Calculated properties

- CrPd8 (I4/mmm), (100) surface, 12.3 Å film: DFT (r2SCAN) (remark: not the ground state) electron work function 4.7 eV
- Ti₆GaN, (112̄0) slab, roughly 12 angstroms thick, using the ordered phase's crystallographic axes, outermost titanium atoms replaced by hafnium: hybrid DFT (HSE06) DOS near EF (about ±0.2 eV) 0.619 states/eV per atom